harmonic transition-state theory on optB88-vdW//rev-vdW-DF2 gives the loss of one H atom from adsorbed CHCHCHCC to the Ru(10-11) surface, leaving CCHCHCC* and H* (remark: the same calculation in rev-vdW-DF2 missed its lab check on barriers) a log₁₀ of the forward rate constant kf (s⁻¹) at 200 °C of 8.9, a log₁₀ of the forward rate constant kf (s⁻¹) at 300 °C of 9.7, a log₁₀ of the forward rate constant kf (s⁻¹) at 400 °C of 10.3 and a common logarithm of the rate constant of the back reaction in s⁻¹ per site, at 300 °C and unit coverages of 6.1. rev-vdW-DF2//r2SCAN+rVV10 gives the reaction MoF6 → MoF6* (between the inhibitors) at a full inhibitor layer of ethanol (bound by EtOH → C2H5O* + ½ H2; 6.7 per nm²) on TiN (100), bare (slab cell with a surface area of 1.78 nm²) (remark: not checked against measurements) a reaction energy from the separated reactants to the adsorbed products of -1.38 eV. PBE0-D3(BJ)//ωB97X-D3(BJ) predicts that the product complex of the gas-phase ligand exchange Ti(N(CH3)2)4 + Si2H6 → TiH(N(CH3)2)3 + CH3N(CH3)SiH2SiH3 (singlet) (remark: not checked against measurements) has a 298 K enthalpy referenced to the isolated reactants of 19.1 kJ mol⁻¹. transition-state theory with Eckart tunneling on r2SCAN-D4//ωB97X-D3(BJ) predicts that the ReF5 + HF abstraction channel of the gas-phase H + ReF6 reaction (remark: not checked against measurements; strong spin-orbit coupling is left out) has a log₁₀ of the rate coefficient in cm³ molecule⁻¹ s⁻¹ at 100 °C in the high-pressure limit of -10.3, a log₁₀ of the rate coefficient in cm³ molecule⁻¹ s⁻¹ at 200 °C in the high-pressure limit of -10.2, a log₁₀ of the rate coefficient in cm³ molecule⁻¹ s⁻¹ at 300 °C in the high-pressure limit of -10.1 and a log₁₀ of the rate coefficient in cm³ molecule⁻¹ s⁻¹ at 400 °C in the high-pressure limit of -10.1. rev-vdW-DF2 gives the bond scission of adsorbed Al(CH3)Cl2 that gives AlCl2* and CH3* on the Al-terminated (110) surface of Al3Ti (remark: this method missed its lab check; the top lies below the separated reactants or products) a barrier height from the adsorbed reactant to the transition state of 0.35 eV and an Ea,app (from the gas-phase reactant) of -1.42 eV. PBE0-D3(BJ)//ωB97X-D3(BJ) gives the gas-phase reaction Hf(CH3)2Cp2 + cyclo[OSiH2OSiH2OSiH2OSiH2] → Hf(OSiH2OSiH2OSiH2OSiH2CH3)(CH3)Cp2 (second reactant: a molecular model of a siloxane ring of four Si; surface modeled: silica) (remark: not checked against measurements) a ΔH‡(298 K) relative to separated reactants on the singlet surface of 64.6 kJ mol⁻¹. ωB97M-V/C-PCM//B3LYP-D4 with no outer waters and a literature proton hydration energy gives the reduction half-reaction [VCl2(H2O)4]⁺ + e⁻ → [VCl2(H2O)4] in water (remark: the same calculation in ωB97M-V/SMD missed its lab check) a standard electrode potential vs SHE of 0.62 V. HISS gives a Si dangling bond (backed by two Si and one O) with added H near the interface of La-doped HfO2/SiO2 on Si(001) (distance from interface 1 0.5 Å, within Si, upper (001) face adjoining SiO2) (remark: one site in one model; a lower structure may be missing; the same calculation in HSE06 missed its lab check) a binding energy of H relative to a free H atom (positive if bound), charge state 0 before and after binding of 3.71 eV, an E_bind (isolated H atom reference, EF = E_VBM(Si), > 0 if bound) of 3.38 eV, a BE relative to gas-phase atomic H (EF = (EC + EV)/2 of Si, positive = favorable binding) of 3.71 eV and an Eb vs. free H atom (EF = EC of Si, positive if bound) of 3.71 eV. ωB97M-V//ωB97X-D3(BJ) predicts that the removal of one fluorine atom from an isolated CHFClI molecule to leave CHClI (remark: not checked against measurements) has a BDE(0 K) of 4.57 eV. LAK + Landauer transport gives the asymmetric 22.6° grain boundary (13 -11 3)/(7 13 -9) (Σ13) in CsCl-type NiAl (remark: the same calculation in r2SCAN missed its lab check on pure metals' clean boundaries) a RA product of 0.699 fΩ m², a mean electron reflectivity seen from the (13 -11 3) grain of 41.9 %, a mean electron reflectivity seen from the (7 13 -9) grain of 42.7 % and a Landauer conductance per unit area of 0.6056 ×10¹⁵ S/m². r2SCAN+rVV10 gives a shorted capacitor of wurtzite Al0.67Sc0.33N (0001) between Al(111) electrodes (8 cation planes thick, ordered alloy with zigzag chains of the rarer cation, fcc Al strained to fit the film, abrupt single-domain model, with 1/3 O added for each outermost cation at its top interface, polarized toward the top interface) (remark: not checked against measurements; an electrode reconstructed) a through-thickness electric field in the film (positive along P, negative against it) of -0.7 MV/cm. DD-PBE0 on HSE06 geometries gives substitutional Ge neighboring a C interstitial defect in diamond cubic silicon (charge +1, spin 1/2, about Cs symmetry, nucleus: Si with 4 Si at 2.34 to 2.36 Å, 3.28 Å from the atom with the most spin, mean of 2 alike) (remark: sensitive to the k-mesh) a Voronoi atomic spin population ρ of 0.036 electrons. DD-PBE0 on r2SCAN geometries gives a single interstitial In atom in a-Al2O3 (q = 0, average of the lowest-energy sites of the cells) (remark: not checked against measurements; a learned potential made the glass) a solution energy referenced to the isolated In atom of 0.76 eV. HSE06 predicts that a substitutional nitrogen impurity (N_O) in an amorphous oxide of In and Zn in the atomic ratio 2:1 (site: O, original first shell: 3 In at 2.11/2.14/2.16 Å + 1 Zn at 2.39 Å) (remark: a learned potential made the glass; not checked against measurements, and a related check on crystals missed; one site in one model) has a ΔE for filling V_O with ½N2 (q = 0 → -1, EF = E_CBM, negative if favorable) of 1.55 eV and a ΔE for filling V_O with ½N2 (q = +2 → -1, EF = E_CBM, negative if favorable) of 3.52 eV. PBEsol predicts that off-center B on Pt's site in orthorhombic PtSi (platinum silicide) (space group #62) (remark: not checked against measurements; the crystal distorts easily, so it may depend on the cell; a host atom left its site as it relaxed) has a formation energy above that of the most favorable B site, at the Pt-rich extreme where the formation energy of a native defect falls to zero of 1.28 eV, a formation energy above that of the most favorable B site, at the Si-rich extreme where the formation energy of a native defect falls to zero of 0.00 eV and a formation energy relative to the most stable B site, at the midpoint of the chemical potential range of 0.31 eV. HSE06 on r2SCAN+rVV10 geometries gives a monolayer of GeSe isostructural with SnS (biaxially strained by +4%, homogeneous polarization reversal with the lattice clamped) (remark: not checked against measurements; not at this method's own saddle) an energy barrier ΔE for ferroelectric switching of 451.40 meV per 4-atom cell. HSE06 gives substitutional Ag on the Si site in zinc-blende Si0.5Ge0.5 (space group #216) (ordered alloy, ground-state structure in each charge state) (remark: the spin is unsure; not checked against measurements) a change in defect formation energy at -1.5% volumetric strain under hydrostatic deformation, charge state +1, Fermi level at the VBM of 64 meV, a change in defect formation energy at +1.5% volumetric strain under hydrostatic deformation, charge state +1, Fermi level at the VBM of -64 meV, a strain-induced shift in formation energy for the lowest-energy defect orientation, uniaxial stress along [110], -1% strain, q = +1, EF = E_VBM of 35 meV and a strain-induced shift in formation energy for the lowest-energy defect orientation, uniaxial stress along [110], +1% strain, q = +1, EF = E_VBM of -15 meV. r2SCAN predicts that an O vacancy with 2 N in place of 2 O beside it near the interface of amorphous HfO2 on amorphous In3GaZn2O8 (0.5 Å deep in a-In3GaZn2O8, measured from interface 1) (remark: one site in one model; one charge is only metastable; the glass itself may hold the carrier; the same calculation in HSE06 missed its lab check) has a (0/-1) charge transition level above the a-In3GaZn2O8 VBM of 1.45 eV, a (0/-2) charge transition level above the a-In3GaZn2O8 VBM of 1.37 eV and a (-1/-2) charge transition level above the a-In3GaZn2O8 VBM of 1.29 eV. r2SCAN gives a H interstitial defect neighboring a H interstitial defect in zircon-type hafnium orthosilicate (charge 0, C2 symmetry, atom: one of the defect's two H, with 1 H and 1 Hf as neighbours) an on-site force constant along the stiffest axis (all other atoms fixed) of 37.6 eV/Å², an on-site IFC (intermediate axis, other atoms fixed) of 3.80 eV/Å², an on-site IFC (softest axis, other atoms fixed) of 2.55 eV/Å² and a ΔZPE (H − D, harmonic approximation) of 75 meV. r2SCAN+rVV10 gives anatase TiO2 (001) (bulk I41/amd, free-standing slab, 8 cation layers) (no adsorbates) (remark: not checked against measurements) a mean Bader charge of the cations in cation layer 1, counted inward from the surface and averaged over the two faces of 2.28 e, a mean Bader charge of the cations in cation layer 2, counted inward from the surface and averaged over the two faces of 2.36 e, a mean Bader charge of the cations in cation layer 3, counted inward from the surface and averaged over the two faces of 2.36 e and a mean Bader charge of the cations in cation layer 4, counted inward from the surface and averaged over the two faces of 2.36 e. r2SCAN gives polar orthorhombic (Pca21) Hf0.5Zr0.5O2 with Ni on 6.25% of the cation sites and compensating vacancies on 3.12% of the O sites (relaxed lattice parameters and positions (zero stress), one Hf15Zr15Ni2O62 SQS, no configurational averaging) a one third of the trace of the static dielectric tensor at fixed strain of 23.4, a clamped static relative permittivity along a (long axis) of 20.1, a low-frequency dielectric constant along [010], clamped cell of 24.3 and a static k value along the polar c axis at fixed strain of 25.9. ωB97X-D3(BJ) gives gaseous Rh(MeCp)(CO)2 (name: dicarbonyl(methylcyclopentadienyl)rhodium) a minimum Rh–C distance between central atom and ligand of 1.863 Å, a longest centre–ligand distance r_max(Rh–C) of 2.288 Å, a C-Rh-C bond angle of 91 deg, a smallest C-Rh-MeCp angle of 134 degrees and a largest C-Rh-MeCp angle of 135 degrees. r2SCAN+rVV10 gives the reaction O-H* + VOCl3 → O-VOCl2* + HCl (first ligand exchange) on OH-terminated α-cristobalite SiO2(101), 4.9 single SiOH/nm² (lateral cell area of 1.63 nm²) a transition-state Bader charge of the reacting H atom of 0.62 e, a transition-state Bader charge of the reacting V atom of 2.09 e and a transition-state Bader charge of the reacting Cl atom of -0.69 e. r2SCAN with semicore states predicts that an O atom (bonded to 3 In at 2.06 to 2.23 Å) in am-In2O3 (melt-quench model no. 4, without defects) (remark: such values missed their lab check; a learned potential made the glass) has a ¹⁷O QCC (C_Q) of 5.56 MHz.